Crystal & Symmetry & Case & Method & Remark & Result \\
\hline
clean (0001) face of Al$_2$O$_3$ in the alpha phase & - & C atom (in C2H6ClSi; bonded to 3 H and Si; C-Si 1.83 Å) of reacted SiMe2Cl2 (split into C2H6ClSi (on O) and Cl (on Al)), coverage 0.73 per nm² & PBEsol ΔSCF on r²SCAN+rVV10 geometries & not checked against measurements; other products may be lower & core-level C 1s binding-energy shift (relative to C bonded to 3 H and Si in gaseous SiMe2Cl2) -1.91 eV \\
TMS-silylated amorphous SiO$_2$ with 2.1 O-SiMe3 and 2.1 OH per nm² & - & C atom (in C3H6O; bonded to O and 2 C, and to C of the surface) of reacted acetone (turned into C4H9O (with CH3 from the slab, on Si)), coverage 0.69 per nm² & HSE06 ΔSCF on r²SCAN+rVV10 geometries & not checked against measurements; one small patch, and a learned potential made the glass; the surface is metastable, as it has a lower form; other products may be lower & core-level C 1s binding-energy shift (relative to C bonded to O and 2 C in gaseous acetone) -2.33 eV \\
fluorinated (001) surface of monoclinic HfO$_2$ with a bridging F coverage of 7.6 nm⁻² & - & C atom (bonded to 3 H and N; one of 8 alike) of intact adsorbed Hf(NMe2)4, coverage 0.95 per nm² & HSE06 ΔSCF on r²SCAN+rVV10 geometries & not checked against measurements; one of several forms of this termination; the surface is metastable, as it has a lower form & C 1s CLS referenced to C bonded to 3 H and N in free Hf(NMe2)4, average of 8 like atoms -0.08 eV \\
C & #227 & point defect Pd$_{C}$, charge +2, atom: C with 3 C at 1.50 Å and 1 Pd at 1.85 Å, 1.9 Å from the defect & r²SCAN ΔSCF & such values missed their lab check; one k-point can split like atoms by about 0.3 eV & C 1s core-level binding energy shift from the defect-free crystal 1.49 eV; initial-state C 1s binding-energy shift with respect to the pristine crystal 2.14 eV; final-state contribution to the C 1s core-level shift relative to the perfect crystal -0.65 eV \\